* P-site-doped InP (F-43m) with 7.3×10²⁰ Ge atoms per cm³ (3.7% of that sublattice), periodic array of neutral dopants, at the undoped r2SCAN+rVV10 lattice, no spin-orbit coupling: TASK on r²SCAN geometries (remark: not checked against measurements) rigid-band EV − EF of the undoped host at the same hole density 0.205 eV, density of states at EF with the host bands unperturbed and EF shifted to give the same hole concentration 5.5e+21 per eV per cm³
* Si (Fd-3m) with Al on 0.463% of the Si sites (2.3×10²⁰ cm⁻³), periodic array of neutral dopants, at the undoped r2SCAN lattice, no spin-orbit coupling: LAK on r²SCAN geometries (remark: not checked against measurements) VBM position above EF in the charged, jellium-compensated undoped cell with the same hole count 0.117 eV
* crystalline GaAs (F-43m) containing 6.25 Be_Ga impurities per hundred Ga sites (1.4×10²¹ cm⁻³), periodic array of neutral dopants, at the undoped r2SCAN lattice, no spin-orbit coupling: HSE06 on r²SCAN geometries (remark: not checked against measurements) rigid-band EV − EF of the undoped host at the same hole density 0.354 eV, density of states at EF with the host bands unperturbed and EF shifted to give the same hole concentration 6.2e+21 per eV per cm³
* Ge-site-doped SiGe (F-43m) with 3.7×10²⁰ Ga atoms per cm³ (1.56% of that sublattice), ordered alloy, periodic array of neutral dopants, at the undoped r2SCAN lattice, no spin-orbit coupling: r2SCAN meta-GGA (remark: not checked against measurements) εv − εF 0.188 eV, CBM position above EF 0.927 eV